First-principles data

TiN(111), with a full layer of NH in the places of the next N, O atom (bonded to Ti of the surface; accepting an H bond from O) of reacted H2O2 (split into O (on Ti) and H2O (with no bond to the surface)), coverage 1.08 per nm² | r2SCAN+rVV10 (remark: an idealized termination; other products may be lower) | bond length O-Ti (to the surface): 1.67 Å | hydrogen-bond length from H to its acceptor (accepted from O): 1.72 Å | height above the adsorbate-free surface's top heavy atom: 2.4 Å